First-principles data

NbTi3 (space group Amm2) was studied in SevenNet-l3i5 (machine-learned potential) (remark: doubtful: it relaxed to a cell whose proportions differ from the given one's by over 8%), where its formation energy equals 0.0 eV per atom.
Within SCAN, PbSb2O6-type CaO6Sb2 is found to have a formation energy of -2.1 eV per atom.
Within HSE, Mg2AlGa3Te8 (space group C2) is found to have a formation energy of -0.6 eV per atom.
Within PET-OMat-S (machine-learned potential), Ta2W (space group P-3m1) is found to have a formation energy of -0.1 eV per atom.
Within PET-OMat-S (machine-learned potential), Bi2In2Sb2Te9 (space group Cm) (remark: doubtful: it includes the strain energy of another functional's geometry) is found to have a formation energy of -0.2 eV per atom.
Nb2S8TaW (space group Imm2) was studied in rev-vdW-DF2, where its formation energy equals -1.1 eV per atom.
La3MgY2 (space group P4/mmm) was studied in r²SCAN (remark: doubtful: it includes the strain energy of another functional's geometry), where its formation energy equals 0.0 eV per atom.
A nanosheet of MoS10Sn4 (space group C2/m) (1L nanosheet) was studied in rVV10, where its formation energy equals -0.4 eV per atom.
Within GGA-PBEsol, Ag4In2Zn (space group C2/m) is found to have a formation energy of 0.0 eV per atom.
Mg6SeTe5 (space group C2/m) was studied in HSE, where its formation energy equals -1.0 eV per atom.
Within r²SCAN, La3Ni4Si2 (space group C2/m) is found to have a formation energy of -0.6 eV per atom.
ordered Ba0.75Ca0.25ZnSn (space group C2/m) was studied in GGA-PBEsol, where its formation energy equals -0.5 eV per atom.
Ga2HgSe2Te2 (space group P1) was studied in vdW-DF3-opt1 (remark: doubtful: it includes the strain energy of another functional's geometry), where its formation energy equals -0.3 eV per atom.
Ba2S3Y (space group P-3m1) was studied in DFT-LDA (remark: doubtful: it includes the strain energy of another functional's geometry), where its formation energy equals -2.3 eV per atom.
Zr3ZnIn2 (space group P4/mmm) was studied in OFR2 (remark: doubtful: it includes the strain energy of another functional's geometry), where its formation energy equals -0.4 eV per atom.
Within r²SCAN, Nb4Sn3 (space group I4/mmm) is found to have a formation energy of -0.1 eV per atom.